## MgZrRh (100) (P4/nmm), slab thickness = 13.0 Å
r2SCAN-L results
remark: doubtful: it includes the strain energy of another functional's geometry
surface energy per unit area: 1.78 J/m²

## Zr2InN (P63/mmc), Al substituting for In, 1 in 8
DFT-PBEsol results
ΔE_sub: 0.13 eV

## WIr2In (P4/mmm)
SevenNet-0 (machine-learned potential) results
atomic volume: 16.9 Å3/atom

## Hf4GaC2Se (P-6m2), neutral hafnium vacancy (V_{Hf}) (site 1 of 2), 32-atom supercell, elemental reference states
GAM results
remark: doubtful: it includes the strain energy of another functional's geometry
formation energy: 3.84 eV

## Mg2Cd2ZnS5 (100) (Imm2), slab thickness = 8.0 Å
HSE12s+SOC results
remark: doubtful: it includes the strain energy of another functional's geometry
surface energy per unit area: 0.51 J/m²

## ZrPtZnIn (F-43m)
DFT-PBEsol results
electronic density of states near the Fermi level (within about 0.2 eV): 0.419 states/eV per atom
average Fermi velocity: 5.432 10⁵ m/s
shear modulus (VRH average): 37.21 GPa
Young's modulus (Voigt–Reuss–Hill average): 102.8 GPa
C11: 163.9 GPa
C12: 134.3 GPa

## RbLiHgF6 (P312)
MS0 results
remark: doubtful: it includes the strain energy of another functional's geometry
formation energy: -1.75 eV atom⁻¹

## Cu2HgGeS3Se (010) (Cm), slab thickness = 7.8 Å
DFT-HSE06 results
nearest-neighbor distance averaged over all atoms: 2.265 angstrom
geometric slab thickness excluding atomic radii: 7.944 angstrom
minimum atomic pair distance r_min: 2.148 angstrom

## Ca2AuGe2 (010) (C2/m), slab thickness = 6.6 Å
DFT-PBEsol results
electronic density of states near the Fermi level (within about 0.2 eV): 0.620 states/eV per atom

## YTaAl (100) (P4/nmm), slab thickness = 6.1 Å
DFT-PBEsol results
surface energy per unit area: 1.80 J/m²

## SrPdGa2 (R-3m), (11-20) surface, 10.8 Å film
SevenNet-0 (machine-learned potential) results
surface energy per unit area: 0.73 J/m²

## Nb5Cr4Fe (P4/mmm), (101) surface, 6.0 Å film
SevenNet-l3i5 (machine-learned potential) results
surface energy per unit area: 2.28 J/m²